Computed values

Task: estimate the vdW-DF2 result for MeCHO adsorbed on Co(0001), with a full layer of H in fcc hollows (coverage 1.19 per nm², intact) (remark: not checked against measurements; at best metastable, as a reacted form is lower in r2SCAN+rVV10).
Answer: adsorption energy (negative if bound) -0.26 eV